At the the Bethe-Salpeter equation (on r2SCAN's bands, from G0W0's gap) level, Al₂O₄Zn spinel (No. 227) (gap: G0W0) shows a computed first bright exciton energy (based on the G0W0 gap) of 6.82 eV.